Computed values

compound, system, theory, remark, result
Ru(0001) surface covered by a quarter monolayer of oxygen on hcp sites in a (2×2) pattern, "reaction Ru(EtCp)2 → C14H17Ru* + H* (by C-H scission, on the surface's metal atoms; Ru(EtCp)2 = bis(ethylcyclopentadienyl)ruthenium), cell footprint 1.01 nm², gas pressure set to 10 Pa", transition-state theory on rev-vdW-DF2//r2SCAN+rVV10, this method missed its lab check on sticking probabilities, log10(k_rev/s⁻¹) at 250 °C 10.9; log10 of the reaction probability at 250 °C 0.0
aqueous cleavage of the Si-N bond of SiF2-NH in the ring SiF2NH(SiH2NH)2 (a cluster model of silicon nitride) by F⁻, "3 extra explicit H2O, [etchant] = 1 M, associative alternative to the lowest pathway found", r2SCAN-D4/SMD//B3LYP-D4, this method missed its lab check; ωB97M-V's Si-N barriers are far below those from measured etch rates, Gibbs energy of activation at 25 °C taken as the largest increase from the reactants or any preceding minimum 70.5 kJ mol⁻¹
interstitial H near the interface of nitrided SiO2 on the polar faces of 4H-SiC, "1.0 Å into the amorphous SiO2 from interface 2, the C face, (000-1), of 4H-SiC against nitrided SiO2, bonded to 1 O at charge +1, bonded to 1 O at charge -1", HSE06, "one site in one model; the H stays a proton, with its electrons on the stack's own atoms; this method missed its lab check", "E_vert(0 → -1) − E_V in 4H-SiC 2.77 eV; E(q = -1, geometry of q = 0) − E(q = -1, relaxed geometry) 1.38 eV; E_vert(-1 → 0) − E_V in 4H-SiC 0.65 eV; E(q = 0, geometry of q = -1) − E(q = 0, relaxed geometry) 0.74 eV; mass-weighted atomic displacement on charge capture or emission, ΔQ (0/-1) 3.0 amu^½ Å"
"dried amorphous SiO2, with strained, exposed Si and 1.4 free OH per nm²", "reaction [C4H9S]* + Hf(NMe2)4 → NMe2* + [C4H9S]Hf(NMe2)3 (Hf(NMe2)4 = tetrakis(dimethylamido)hafnium) at a full inhibitor layer of butanethiol (bound by BuSH → C4H9S* + H*; 0.7 per nm²), 1.45 nm² cell", r2SCAN+rVV10, an unconfirmed saddle; one patch of a glass that a learned potential made; the slab has a lower form, Bader charge on the reacting Si atom in the transition state 3.22 e; Bader charge on the reacting S atom in the transition state -0.84 e; Bader charge on the reacting Hf atom in the transition state 2.40 e; Bader charge on the reacting N atom in the transition state -1.22 e
the aqueous cleavage of the Si-O bond of Si(OH)3-OSn(OH)3 (a cluster model of a silicate of Sn) by HF, "3 further explicit waters, etchant at 1 mol/L, associative path", PBE0-D3(BJ)/SMD//B3LYP-D4, "this method missed its lab check; the metal has fewer neighbors than in many solids, so may react far more easily than its film; the metal may hold too few waters; forms with a further bridge, which can be much lower, were left out", Gibbs energy of activation at 25 °C taken as the largest increase from the reactants or any preceding minimum 64.6 kJ mol⁻¹; log10 of the Eyring rate constant per bond (s⁻¹) at 25 °C and 1 M etchant 1.5
a-InGaZnO (In:Ga:Zn = 2:3:1) with one O atom replaced by F, "O site originally coordinated by Ga (1.83 Å) and two In (2.01, 2.33 Å), E_F at the CBM, referenced to ½F2 and ½O2", r2SCAN, "a learned potential made the glass; not checked against measurements; one site in one model; the ion has left its site, so it's more like an interstitial near a neutral vacancy", "E_form, charge state -1 -0.54 eV"
substitutional Sn on Si sites at the (011) twin boundary of C54-TiSi2, "most stable site, one solute atom per 1.13 nm², with a the shortest axis and c the longest", r2SCAN, -, distance from the Sn solute to the nearest Si atom 2.66 Å; distance from the Sn solute to the nearest Ti atom 2.67 Å; net Bader charge of the Sn solute -0.35 e; Voronoi volume of the Sn solute 15.9 Å³
the reaction Ta(N(CH3)2)2* → Ta(N(CH3)2)* + N(CH3)2* on N-terminated ε-TaN(10-11), -, r2SCAN+rVV10//rev-vdW-DF2, the same calculation in rev-vdW-DF2 missed its lab check, forward activation barrier from the adsorbed reactant 0.98 eV
surface step CH3CC* + O* → CH2CC* + OH* on the (111) face of copper, -, harmonic transition-state theory on r2SCAN+rVV10//rev-vdW-DF2, the same calculation in rev-vdW-DF2 missed its lab check on barriers, "log10(k_f/s⁻¹) at 200 °C, per site at unit coverages 7.2; log10(k_f/s⁻¹) at 300 °C, per site at unit coverages 8.0; log10(k_f/s⁻¹) at 400 °C, per site at unit coverages 8.6; common logarithm of the rate constant of the back reaction in s⁻¹ per site, at 300 °C and unit coverages 8.3"
β-Si3N4(0001) with 6.0 NH2 and 6.0 NH per nm², "band of the N-H stretch of hydrogen-bonded NH bonded to two Si (2 modes per cell) at the reacting site after the step N-H* + SiMe2(NMe2)2 → N-SiMe(NMe2)2* + CH4, 1.5 nm² cell", r2SCAN+rVV10, such values missed their lab check in r2SCAN+rVV10; the product may have lower forms, "min. harmonic freq. in the band 3322 cm⁻¹; position of the band's highest-lying mode in the harmonic approximation 3344 cm⁻¹; vibrational wavenumber (harmonic, probing field normal to the surface) 3343 cm⁻¹; harmonic wavenumber for an electric field parallel to the surface 3331 cm⁻¹"
gas-phase reaction AlF3(C2H4) → AlF3 + C2H4, -, r2SCAN-D4//PBE0-D3(BJ), this method missed its lab check, bond strength as the dissociation enthalpy at T = 298 K 73.6 kJ mol⁻¹
polar orthorhombic (space group No. 29) ZrO2 with Ge on 6.25% of cation sites and uncompensated V_O on 1.56% of the O sublattice, "zero stress, one Zr30Ge2O63 special quasirandom structure (SQS)", HSE06 on r2SCAN+rVV10 geometries, not checked against measurements, calculated band gap E_g (counting any defect levels) 3.68 eV